First-principles data

single Zn atom adsorbed on Rh(111) by r2SCAN+rVV10 (remark: this method missed its lab check on barriers; the slab's magnetism may be an artefact) -> hopping diffusion barrier in the easiest direction 0.107 eV
lone Os atom on otherwise adsorbate-free θ-TaN(0001) with Ta as the outermost layer by r2SCAN+rVV10 (remark: this method missed its lab check on barriers; the program warned about an electronic state; the slab's magnetism may be an artefact) -> hopping diffusion barrier in the easiest direction 0.469 eV
single S atom adsorbed on monolayer 1T-ZrS2 by HSE06//r2SCAN+rVV10 (remark: the same calculation in r2SCAN+rVV10 missed its lab check on barriers) -> hopping diffusion barrier in the easiest direction 0.682 eV
single Zr atom adsorbed on monolayer MoTe2 by GGA-PBEsol (remark: the same calculation in r2SCAN+rVV10 missed its lab check on barriers; a closer site of lower spin may have been missed) -> hopping diffusion barrier in the easiest direction 0.533 eV
isolated Ni adatom on Ir(111) under 3% biaxial tensile strain by RPBE (remark: not checked against measurements) -> hopping diffusion barrier in the easiest direction 0.322 eV
single Co adatom on the Cu(100) surface whose outermost layer is one-quarter Ag by r2SCAN+rVV10 (remark: not checked against measurements; the added element's arrangement is assumed) -> hopping diffusion barrier in the easiest direction 0.665 eV, barrier for exchange with a surface atom 0.588 eV
a single W adatom on one layer of pseudomorphic Ru on W(110) by r2SCAN+rVV10 (remark: not checked against measurements; a lower route may have been missed; a lower site may have been missed; the adatom is metastable, as it's lower once it enters or rearranges the surface; it may sink or react before it hops; the slab's magnetism may be an artefact; the clean slab's structure differs between functionals; the added element's arrangement is assumed) -> hopping diffusion barrier in the easiest direction 0.842 eV, barrier for exchange with a surface atom 0.522 eV
a single W adatom on two layers of pseudomorphic Ta on Mo(110) by r2SCAN+rVV10 (remark: not checked against measurements; the added element's arrangement is assumed) -> hopping diffusion barrier in the easiest direction 0.630 eV
single P adatom on bare CoSi2(111), ending in a Si-Co-Si trilayer by rev-vdW-DF2 (remark: the same calculation in r2SCAN+rVV10 missed its lab check on barriers) -> hopping diffusion barrier in the easiest direction 0.311 eV
single O atom adsorbed on Al(100) by RPBE (remark: the same calculation in r2SCAN+rVV10 missed its lab check on barriers; the adatom is metastable, as it's lower once it enters or rearranges the surface; it may sink or react before it hops; the adatom is partly embedded, or the surface buckles under it) -> hopping diffusion barrier in the easiest direction 0.287 eV
individual copper atom adsorbed on the (111) surface of silver under an equibiaxial compressive strain of 1.5% by RPBE (remark: not checked against measurements) -> hopping diffusion barrier in the easiest direction 0.068 eV
single Ti atom adsorbed on Nb(110) by RPBE (remark: the same calculation in r2SCAN+rVV10 missed its lab check on barriers; functionals disagree on its spin) -> hopping diffusion barrier in the easiest direction 0.170 eV
Mn₁/h-BN monolayer (single adatom) by rev-vdW-DF2 (remark: the same calculation in r2SCAN+rVV10 missed its lab check on barriers; a closer site of lower spin may have been missed) -> hopping diffusion barrier in the easiest direction 0.001 eV
single In atom adsorbed on Ru(10-10) by GGA-PBEsol (remark: the same calculation in r2SCAN+rVV10 missed its lab check on barriers) -> hopping diffusion barrier in the easiest direction 0.164 eV, hopping diffusion barrier in the second easiest direction 0.822 eV
single Pd atom adsorbed on monolayer WSe2 by r2SCAN+rVV10 in VASP (remark: this method missed its lab check on barriers) -> hopping diffusion barrier in the easiest direction 0.336 eV
a single O adatom on monolayer 1T-PtS2 by HSE06//r2SCAN+rVV10 (remark: the same calculation in r2SCAN+rVV10 missed its lab check on barriers) -> hopping diffusion barrier in the easiest direction 2.542 eV
a single Ga adatom on Si(111), with one F on each top Si atom by GGA-PBEsol (remark: the same calculation in r2SCAN+rVV10 missed its lab check on barriers; an idealized termination) -> hopping diffusion barrier in the easiest direction 0.127 eV
single W adatom on uncoated TiC(100) by RPBE (remark: the same calculation in r2SCAN+rVV10 missed its lab check on barriers) -> hopping diffusion barrier in the easiest direction 1.298 eV
single Nb atom adsorbed on monolayer 1T-SnS2 by HSE06//r2SCAN+rVV10 (remark: the same calculation in r2SCAN+rVV10 missed its lab check on barriers) -> hopping diffusion barrier in the easiest direction 1.147 eV